{"compound": "Ba2LaIrO6", "space_group": "R-3", "method": "DFT (PBE)", "density of states N(E) averaged over approximately E_F ± 0.2 eV [states/eV per atom]": 0.362, "near-E_F spin polarization [%]": -96.70, "maximum site-projected spin moment [Bohr magnetons]": 0.868}
{"compound": "Ba₂ZrMoO₆", "space_group": "Fm3̄m", "system": "under uniaxial strain of -3.6% in the [111] direction", "method": "r2SCAN meta-GGA", "density of states N(E) averaged over approximately E_F ± 0.2 eV [states/eV per atom]": 0.300, "near-E_F spin polarization [%]": 99.54}
{"compound": "3R-niobium disulfide", "method": "revPBE", "density of states N(E) averaged over approximately E_F ± 0.2 eV [states/eV per atom]": 0.860, "mean Fermi velocity ⟨v_F⟩ [10⁵ m/s]": 2.482}
{"compound": "ordered HgS₀.₅Te₀.₅", "space_group": "R3̄m", "system": "at 3 GPa", "method": "r2SCAN meta-GGA", "density of states N(E) averaged over approximately E_F ± 0.2 eV [states/eV per atom]": 0.460, "mean Fermi velocity ⟨v_F⟩ [10⁵ m/s]": 6.190}
{"compound": "TiTaAlC", "space_group": "P6̄m2", "method": "DFT (PBEsol)", "density of states N(E) averaged over approximately E_F ± 0.2 eV [states/eV per atom]": 0.343}
{"compound": "bcc tungsten", "method": "rSCAN", "density of states N(E) averaged over approximately E_F ± 0.2 eV [states/eV per atom]": 0.448, "mean Fermi velocity ⟨v_F⟩ [10⁵ m/s]": 8.369}
{"compound": "WVSi₂", "space_group": "Pmm2", "system": "+2.4% (010) biaxial strain", "method": "r2SCAN+rVV10", "density of states N(E) averaged over approximately E_F ± 0.2 eV [states/eV per atom]": 0.503, "mean Fermi velocity ⟨v_F⟩ [10⁵ m/s]": 4.062, "E(ε) − E(0) [meV atom⁻¹]": 6.211, "mean biaxial stress (tension positive) [GPa]": 3.440}
{"compound": "ordered NiGe₀.₅Si₀.₅", "space_group": "Pmm2", "method": "r2SCAN meta-GGA", "density of states N(E) averaged over approximately E_F ± 0.2 eV [states/eV per atom]": 0.295, "mean Fermi velocity ⟨v_F⟩ [10⁵ m/s]": 6.037}